Computed values

triclinic CuAsO2 [P-1]; sX-LDA; calculated energy band gap: 2.60 eV